DFT results

BaLaZrTiN5 (space group I4/mmm)
functional: r2SCAN+rVV10
near-Fermi-level density of states (DOS, window half-width ≈ 0.4 eV): 0.526 states/eV per atom

In₂AlPSb₂ (space group Cm), neutral missing antimony atom (v_Sb) (site 1 of 4), 36-atom supercell, elemental reference states
functional: vdW-DF3-opt2
remark: doubtful: it includes the strain energy of another functional's geometry
ΔEf: 1.63 eV

Co4Ga3Ge (space group P4/mmm), (110) surface, 4.0 Å film
functional: HSE12
calculated bandgap: 0.00 eV

InAl₃P₃Sb (space group R3m)
functional: r2SCAN+D3(BJ)
remark: doubtful: it includes the strain energy of another functional's geometry
heat of formation: -0.44 eV per atom

hcp elemental silver, substitutional antimony atom (Sb_Ag), doped with 5.56% antimony
functional: DFT-r2SCAN
lattice parameter a: 2.925 Å
c: 4.784 Å
average nearest-neighbor distance at the 12-coordinate dopant site: 2.967 Å
ΔV_atom/V_atom: 2.204 %

HfCrN (space group P4/nmm)
functional: DFT-r2SCAN
remark: doubtful: the cells may be in different spin or electronic states, so their differences needn't come from the stated change
lattice parameter a: 3.102 Å
c: 7.370 Å

(10-10)-oriented CsInBr₃ surface (space group R-3), slab thickness = 7.0 Å
functional: DFT-PBEsol
electron affinity: 3.71 eV

InGaN₂ (space group Pc), neutral missing gallium atom (v_Ga) (site 1 of 2), periodic cell with 32 atoms
functional: DFT-r2SCAN
cell spin magnetic moment: 3 Bohr magnetons
max. atomic spin moment ms: 0.611 Bohr magnetons

Ni8Cu3 (space group C2/m), (100) surface, 3.8 Å film
functional: DFT-PBEsol
near-Fermi-level density of states (DOS, window half-width ≈ 0.2 eV): 1.592 states/eV per atom
degree of spin polarisation around EF: -74.03 %
max. atomic spin moment ms: 0.713 Bohr magnetons

(001)-oriented Pb₂SO₄F₂ surface (space group C2/c), slab thickness = 4.1 Å
functional: DFT-PBEsol
valence band maximum below the vacuum level: 6.43 eV

Ti₄WC₄N (space group R-3m)
functional: r2SCAN+SOC
near-Fermi-level density of states (DOS, window half-width ≈ 0.4 eV): 0.307 states/eV per atom

ruthenium monoboride (RuB) (space group I4₁md), (110) surface, slab thickness = 5.0 Å
functional: optPBE-vdW
near-Fermi-level density of states (DOS, window half-width ≈ 0.2 eV): 0.832 states/eV per atom

indium monoxide (InO) (space group I4/mmm), lead-on-indium substitution (Pb_In), doped with 25% lead
functional: r2SCAN+rVV10
calculated max. energy gap near EF: 0.282 eV
calculated energy separation between the highest filled and lowest empty states: 0.000 eV

Co₄Ni₃Cu₃ (space group P3m1)
functional: DFT-PBEsol
near-Fermi-level density of states (DOS, window half-width ≈ 0.4 eV): 0.977 states/eV per atom
degree of spin polarisation around EF: -59.91 %
max. atomic spin moment ms: 1.689 Bohr magnetons

(001)-oriented MgHf₂O₅ surface (space group Cmcm), slab thickness = 10.4 Å
functional: optB88-vdW
remark: doubtful: it includes the strain energy of another functional's geometry
surface energy γ: 1.89 J m-2

In₂Sb₄Te₉ (space group Cm), nanosheet, number of layers: 1
functional: sX-LDA
calculated bandgap: 0.75 eV